Calculated properties

r2SCAN+rVV10 run on rhombohedral Se₂Te in No. 166, (01-18) slab, outermost layer Se, subsurface Te, from the bulk band edges finished: ionization potential (IP) = 5.16 eV
r2SCAN+rVV10 run on rhombohedral yttrium silver telluride YAg₃Te₃ in No. 148, (10-10) slab, outermost layer half a plane of YAg₃Te₃, subsurface YAg₃Te₃, from the bulk band edges finished: ionization potential (IP) = 4.90 eV
r2SCAN+rVV10 run on orthorhombic barium holmium indium selenide Ba₂HoInSe₅ in No. 36, (100) slab, outermost layer half a plane of Ba₂HoInSe₅, subsurface Ba₂HoInSe₅, from the bulk band edges (remark: 4f levels left out) finished: ionization potential (IP) = 5.03 eV
r2SCAN run on cubic spinel Ge₃N₄, (110) slab, outermost layer half a plane of N, subsurface half a plane of Ge, half a plane of N and Ge₂N₂, from the bulk band edges finished: ionization potential (IP) = 7.39 eV
HSE06 run on cubic ordered GaSb₀.₂₅As₀.₇₅ in No. 215, (210) slab, outermost layer half a plane of SbAs, subsurface Ga, from the bulk band edges finished: ionization potential (IP) = 5.12 eV
r2SCAN run on rhombohedral AsLaOZn in No. 166, (0001) slab, outermost layer Zn, subsurface As, from the bulk band edges finished: ionization potential (IP) = 4.61 eV
r2SCAN+rVV10 run on tetragonal ordered In₀.₅Al₀.₅Sb in No. 122, (101) slab, outermost layer half a plane of Sb, subsurface In, from the bulk band edges finished: ionization potential (IP) = 4.74 eV
HSE06 run on tetragonal cesium magnesium hydride Cs₃MgH₅ in No. 140, (110) slab, outermost layer Cs, subsurface 2 H, from the bulk band edges finished: ionization potential (IP) = 3.61 eV
HSE06 run on monoclinic magnesium manganese oxide MgMn₂O₄ in No. 8, (11-1) slab, outermost layer half a plane of Mg, subsurface Mn₂O₄, from the bulk band edges finished: ionization potential (IP) = 5.52 eV
r2SCAN run on orthorhombic AsLiMgO₄ in No. 62, (010) slab, outermost layer half a plane of Li, subsurface O, from the bulk band edges finished: ionization potential (IP) = 7.39 eV
r2SCAN run on VSbO4 in I41md, (110) surface, ending in 2 O over VSb, from the bulk band edges finished: ionization potential (IP) = 5.97 eV
r2SCAN+U run on monoclinic Ni₂O₁₄P₄Si in No. 15, (001) slab, outermost layer O, subsurface O and P, from the bulk band edges finished: ionization potential (IP) = 9.64 eV
HSE06 run on molysite (FeCl3) in R-3, (10-14) surface, ending in Cl over FeCl2, from the bulk band edges finished: ionization potential (IP) = 8.72 eV
r2SCAN run on tetragonal silver zinc gallium oxide AgZn₂GaO₄ in No. 121, (110) slab, outermost layer AgGaO₂, subsurface O, from the bulk band edges finished: ionization potential (IP) = 5.64 eV
r2SCAN+U run on monoclinic scandium chromium fluoride Sc₂CrF₈ in No. 12, (221) slab, outermost layer F (out of ScF), subsurface CrF (out of CrF₂) and 2 F, from the bulk band edges finished: ionization potential (IP) = 4.84 eV
HSE06 run on Ca3Al2TiO8 in P21, (001) surface, ending in 2 O over Ti, from the bulk band edges finished: ionization potential (IP) = 7.34 eV
HSE06 run on monoclinic C₁₀H₁₄N₂O₈P₂Zn₂ in No. 14, (20-1) slab, outermost layer H (out of C₂H), subsurface O (out of CH₂O₂), H (out of HNO), P (out of CP), HO (out of ZnCH₃O), ZnCH₂ (out of ZnCH₃O), C (out of CP), NO (out of HNO), CH₂O (out of CH₂O₂), C₂H, 2 C (out of C₂H) and CH₂O₂, from the bulk band edges finished: ionization potential (IP) = 7.69 eV
HSE06 run on CdIn4P4Se in R3m, (01-120) surface, ending in CdIn4P4Se over CdIn4P4Se, from the bulk band edges finished: ionization potential (IP) = 5.58 eV
HSE06 run on Rb5GeP3 in Pnma, (100) surface, ending in Rb over Rb and P, from the bulk band edges finished: ionization potential (IP) = 2.69 eV
HSE06 run on rhombohedral palladium hafnium fluoride PdHfF₆ in No. 148, (10-11) slab, outermost layer half a plane of Pd, subsurface F, from the bulk band edges finished: ionization potential (IP) = 9.57 eV
r2SCAN+rVV10 run on tetragonal CsHS in No. 87, (110) slab, outermost layer H, subsurface Cs₂S₂, from the bulk band edges finished: ionization potential (IP) = 4.54 eV
HSE06 run on SrSnTeO6 in P312, (2-1-12) surface, ending in O over O and SrSnTeO2, from the bulk band edges finished: ionization potential (IP) = 7.95 eV
r2SCAN run on orthorhombic barium lanthanum copper sulfide BaLaCuS₃ in No. 62, (101) slab, outermost layer Cu, subsurface S and S, from the bulk band edges finished: ionization potential (IP) = 4.50 eV
HSE06 run on BaHfTe3 in Pnma, (101) surface, ending in half a plane of Te over Ba, from the bulk band edges finished: ionization potential (IP) = 4.66 eV
HSE06 run on α-F₄OU, (11-20) slab, outermost layer F, subsurface UOF₂, from the bulk band edges finished: ionization potential (IP) = 11.62 eV
HSE06 run on monoclinic potassium chromium sulfide KCr₅S₈ in No. 12, (20-1) slab, outermost layer half a plane of K, subsurface CrS, from the bulk band edges finished: ionization potential (IP) = 4.88 eV
HSE06 run on orthorhombic MnO₈Sc₂Te in No. 65, (010) slab, outermost layer 2 O, subsurface MnSc₂TeO₄, from the bulk band edges finished: ionization potential (IP) = 8.51 eV
r2SCAN+rVV10 run on tetragonal Cd₃Hg₂S₄Se in No. 119, (1110) slab, outermost layer Cd3Hg2S4Se, subsurface Cd3Hg2S4Se, from the bulk band edges finished: ionization potential (IP) = 5.84 eV
HSE06 run on calcite-type BO₃Sc, (01-12) slab, outermost layer half a plane of O, subsurface half a plane of BO, half a plane of O and Sc, from the bulk band edges finished: ionization potential (IP) = 9.24 eV
r2SCAN run on orthorhombic terbium indium sulfide Tb₃InS₆ in No. 58, (010) slab, outermost layer half a plane of In, subsurface S, from the bulk band edges (remark: 4f levels left out) finished: ionization potential (IP) = 6.40 eV
r2SCAN run on monoclinic strontium tantalum oxide SrTa₂O₆ in No. 12, (010) slab, outermost layer SrTa₂O₆, subsurface SrTa₂O₆, from the bulk band edges finished: ionization potential (IP) = 6.97 eV
r2SCAN run on rhombohedral cesium magnesium hydride CsMgH₃ in No. 166, (10-14) slab, outermost layer half a plane of Mg₂H₂, subsurface 2 H, from the bulk band edges finished: ionization potential (IP) = 5.01 eV